Calculated properties

We ran DFT-r2SCAN on AlHf2Mn2 (No. 127) and found that its V/N is 17 Å³/atom. When Ti4Ir2Cu3 (P-3m1) is calculated with DFT-r2SCAN, the V/N is 14 Å³/atom. We ran DFT-r2SCAN on La2NNi (No. 63) and found that its V/N is 20 Å³/atom. We ran r2SCAN+rVV10 on C32H26O8 (No. 2) and found that its V/N is 9 Å³/atom.